First-principles data

Compound	Symmetry	Case	Theory	Substitutional energy [eV]
ordered SnS1.5Se0.5	P3m1	P(Se) center, 1 of 4 replaced	MACE-MPA-0+D3(BJ) (machine-learned potential)	1.63